{"compound": "ZnNiSb2O5", "space_group": "P21/c", "method": "r2SCAN+U+rVV10", "calculated direct gap Eg^dir [eV]": 2.73}
{"compound": "Cs3Ge8Bi", "space_group": "Imm2, #44", "method": "r2SCANh", "calculated direct gap Eg^dir [eV]": 2.26, "calculated E_gap with SO coupling [eV]": 1.81, "mass per unit volume [g/cm³]": 4.15, "formation energy with respect to competing phases [meV/atom]": 68}